{"compound": "phosphosilicate glass with one P to eight Si (modelled as Si32P4O74)", "system": "one Xe atom, at one cell's bottleneck, in a ring of 9 Si, 1 P and 10 O atoms, centred 2.21 Å from the nearest atom of the undisturbed glass, closest contact Xe to O 2.89 Å, at the transition state", "method": "r2SCAN+rVV10", "remark": "the glass is a bond-switching model", "Xe Bader charge [e]": 0.06, "greatest distance moved by any atom of the glass [Å]": 0.93, "strain energy of the glass network [eV]": 1.36}
{"compound": "densified SiO₂ glass", "system": "one Xe atom, at the transition state in the bottleneck of one simulation cell, within a ring of 9 Si and 9 O, centered 1.64 Å from the nearest atom of the unperturbed glass, shortest contact Xe···O 2.68 Å", "method": "r2SCAN+rVV10", "remark": "the glass is a bond-switching model", "Xe Bader charge [e]": 0.07, "greatest distance moved by any atom of the glass [Å]": 1.15, "strain energy of the glass network [eV]": 2.64}
{"compound": "methyl-terminated OSG (SiCOH) with Me/Si = 1.0 (Si₂₂C₂₂O₃₃H₆₆ cell)", "system": "one Xe atom, saddle-point configuration at one amorphous cell's bottleneck, nearest atom 1.77 Å from the bottleneck center in the gas-free matrix, minimum penetrant–matrix distance Xe–H 2.82 Å", "method": "r2SCAN+rVV10", "remark": "the glass is a bond-switching model", "Xe Bader charge [e]": 0.02, "greatest distance moved by any atom of the glass [Å]": 2.74, "strain energy of the glass network [eV]": 0.33, "ΔE_strain remaining in the host after gas removal [eV]": 0.09}
{"compound": "borophosphosilicate glass with three B and two P to 14 Si (modelled as Si28B6P4O75)", "system": "one Xe atom, at one cell's lowest site, centred 3.08 Å from the nearest atom of the undisturbed glass, closest contact Xe to O 3.29 Å, at rest", "method": "r2SCAN+rVV10", "remark": "the glass is a bond-switching model", "Xe Bader charge [e]": 0.05, "greatest distance moved by any atom of the glass [Å]": 0.21, "strain energy of the glass network [eV]": 0.05}
{"compound": "amorphous sp²-bonded BN", "system": "one Xe atom, at one cell's bottleneck, in a ring of 8 B and 8 N atoms, centred 2.44 Å from the nearest atom of the undisturbed glass, closest contact Xe to B 2.63 Å, at the transition state", "method": "r2SCAN+rVV10", "remark": "the glass is a bond-switching model", "Xe Bader charge [e]": 0.07, "greatest distance moved by any atom of the glass [Å]": 0.30, "strain energy of the glass network [eV]": 0.79}
{"compound": "porous organosilica glass (SiCOH) with Me/Si = 2/3 (simulation cell: Si₂₇C₁₈O₄₅H₅₄)", "system": "one Xe atom, saddle-point configuration at one amorphous cell's bottleneck, nearest atom 2.39 Å from the bottleneck center in the gas-free matrix, minimum penetrant–matrix distance Xe–H 3.01 Å", "method": "r2SCAN+rVV10", "remark": "the glass is a bond-switching model; the gas only turns or shifts at the saddle; one of the path's saddles is unconfirmed, so the barrier may be too low; the top is approximate, as no saddle converged", "Xe Bader charge [e]": 0.02, "greatest distance moved by any atom of the glass [Å]": 1.00, "strain energy of the glass network [eV]": 0.13}
{"compound": "bare Mo(110)", "system": "Xe atom (bonded to Mo of the surface) of reacted XeF2 (split into Xe (on Mo) and 2 × F (on Mo)), coverage 0.89 per nm²", "method": "r2SCAN on r2SCAN+rVV10 geometries", "remark": "other products may be lower", "Bader charge on Xe in the ground state [e]": 0.02, "final-state Bader charge of Xe, including the core-hole charge [e]": 0.78, "adsorbate Bader electron gain in the core-hole state (overstates charge transfer)": 0.30}